Simulation summary

an O vacancy in amorphous InGaZnO4 of low density (5.53 g/cm³), 168-atom sample no. 8 by HSE06 (remark: a learned potential made the glass; not checked against measurements) → minimax barrier for long-range diffusion starting at the lowest-energy site, charge state +2 1.23 eV